Simulation summary

dissociative electron capture by gaseous WOS to give WS⁻ and atomic oxygen / B2GP-PLYP-D3(BJ)//ωB97X-D3(BJ) (remark: not checked against measurements; a ground state's spin is unsure; spin-contaminated) / thermochemical threshold energy at 0 K: 5.82 eV